Calculated properties

r2SCAN meta-GGA gives V_O with 2 added F near the a-Hf$_{0.5}$Zr$_{0.5}$O$_2$/a-SiO$_2$ interface (distance from interface 1 into the amorphous Hf$_{0.5}$Zr$_{0.5}$O$_2$: 1.2 Å) (remark: one site in one model; shallow levels aren't counted; includes a wider rearrangement of the stack) a stable charge across the gap of amorphous Hf0.5Zr0.5O2 of 0.00 e.